First-principles data

PBE gives WGeSn (C2/m, #12) a near-Fermi-level density of states (DOS, window half-width ≈ 0.2 eV) of 0.338 states/eV per atom.
optB88-vdW predicts that a 2D form of hafnium nitride bromide (HfNBr) (Pmmn, #59) (1 ML) has an ionization potential (IP) of 6.17 eV.